First-principles data

r2SCAN+rVV10 predicts that the etch step H2O2(g) → H2O (near the surface, with no covalent bond to it) + O (on its neighbour Ge and a further Si), with the surface's Ge-Si parted (the first reaction of H2O2 near the Si-Ge back bond of (*Ge)(*Si)(*SiH)SiH; Ge in place of one of the site's Si neighbours) on Si(100)-(2×1):H with one H on each dimer atom (cell area 1.18 nm²) has a r‡(O-O), bond cleaved in the reaction of 1.71 Å and a lower bound on the barrier's imaginary frequency along the reaction coordinate at the transition state of 425 cm⁻¹.